1. SrLa2S2F4 in I4/mmm, (100) surface, 8.0 Å film: r2SCAN+SOC specific surface energy 0.8 J/m2
2. Li2ZnGeO4 in Pmn21, (010) surface, 11.0 Å film: vdW-DF2 ionization potential 6.6 eV
3. (001) IrBiO<sub>4</sub> surface in P2<sub>1</sub>/c, 3.7 Å thick film: DFT (r2SCAN) average nearest-neighbor distance 1.906 Å, film thickness t from the outermost nuclear positions 3.339 Å, shortest interatomic contact 1.797 Å
4. Cu3Au-type Pt<sub>3</sub>In, Au<sub>Pt</sub> center, sublattice concentration 1/24: r2SCAN+rVV10 (remark: doubtful: it includes the strain energy of another functional's geometry) ΔE<sub>sub</sub> 0.3 eV
5. V<sub>3</sub>O<sub>7</sub> in Pmmn, v<sub>O</sub><sup>0</sup> center (site 2 of 3), 40-atom host supercell: rVV10 (remark: doubtful: the moment doesn't fit the electron count, so bands are partly filled on this k-mesh) total magnetization of the cell 5.662 μB, maximum local spin moment 0.894 μB
6. AgAuS<sub>2</sub> in C2/m, Ag<sub>i</sub><sup>0</sup> center, 36-atom host supercell: DFT (PBEsol) (remark: doubtful: it relaxed to a cell whose proportions differ from the given one's by over 8%) N(E) within ~0.4 eV of E<sub>F</sub> 0.217 states/eV per atom
7. InSeS in Cm: MACE-MPA-0+D3(BJ) (machine-learned potential) incompressibility 30 GPa
8. Ti5Pt3Ni2Ge5 in C2, neutral Ti vacancy (site 2 of 3), 30-atom cell, from the pure elements: DFT (r2SCAN) formation energy 4.3 eV
9. InGeGaTe<sub>3</sub> in P3m1, Te<sub>i</sub><sup>0</sup> center, 24-atom simulation cell, with respect to the elemental phases: DFT-LDA (remark: doubtful: it includes the strain energy of another functional's geometry) formation energy 2.5 eV
10. (0001) Ba<sub>3</sub>IrC<sub>3</sub>N<sub>3</sub> surface in P6<sub>3</sub>/m, 11.4 Å thick film: PET-MAD-S 1.6 (machine-learned potential) specific surface energy 0.5 J/m2
11. (11-20) InSbSnS surface in R3m, 7.1 Å thick film: r2SCAN+rVV10 conduction band minimum below the vacuum level 4.0 eV
12. PtSeTe in P3m1, Te<sub>Pt</sub><sup>0</sup> center (site 5 of 5), 45-atom simulation cell, with respect to the elemental phases: PET-OMat-S (machine-learned potential) (remark: doubtful: it includes the strain energy of another functional's geometry) formation energy 2.0 eV